First-principles data

PtHg8 (space group #139)
functional: r2SCAN
density of states N(E) averaged over approximately EF ± 0.2 eV: 0.419 states/eV per atom

Ba2AlGeP (space group P21/m)
functional: r2SCAN
volumetric mass density: 4.089 g/cm³
average nearest-neighbor distance: 2.677 Å
unit-cell parameter a: 7.926 Å
length of lattice vector b: 4.383 Å
lattice parameter c: 9.925 Å
β (conventional cell): 107.3 °

Fe2Ni (space group #71), -1% biaxial strain parallel to (010)
functional: PBEsol
maximum distance from Ni to its first-shell neighbors: 2.587 Å
strain component in the direction normal to (010): 1.517 %

Mo5Al3 (space group #140), external pressure of 4 GPa
functional: PBEsol
average volume per atom: 14.8 A^3/atom

Mg3Hg3Se4Te2 (space group #156)
functional: PBEsol
min. optical phonon freq. at Γ (imag. as negative): 17.21 cm⁻¹

AlGeSb (space group #164), at the lattice parameters of GaGeSb
functional: rev-vdW-DF2
density of states N(E) averaged over approximately EF ± 0.2 eV: 0.075 states/eV per atom

Zr3S2Se2Te2 (space group #164), P-3m1-type order, 17% pairs of dissimilar atoms
functional: rev-vdW-DF2
ΔEf: -1.32 eV per atom

cobalt monoboride (CoB) (space group #141), +1% biaxial strain parallel to (001)
functional: mBEEF
density of states N(E) averaged over approximately EF ± 0.2 eV: 0.573 states/eV per atom